Compound, Symmetry, System, Theory, Remark, ²⁹Si Fermi contact term [MHz], Anisotropic ²⁹Si hyperfine constant b (A∥ = a + 2b) [MHz]
Si, -, "complex formed by In at a substitutional site and a Cr interstitial, charge 0, spin 5/2, about C3v symmetry, nucleus: Si with 4 Si at 2.35 to 2.42 Å and 1 Cr at 2.74 Å, 2.74 Å from the atom with the most spin, mean of 3 alike", DD-PBE0 on HSE06 geometries, the isotropic part lacks core polarization, 3.29, -1.52
4H-SiC, P63mc, "interstitial Ir, 4H polytype, charge 0, spin 1/2, about C1 symmetry, nucleus: Si with 3 C at 1.81 to 2.03 Å and 1 Ir at 2.14 Å, 2.87 Å from the atom with the most spin", DD-PBE0 on HSE06 geometries, the isotropic part lacks core polarization, -70.2, -4.01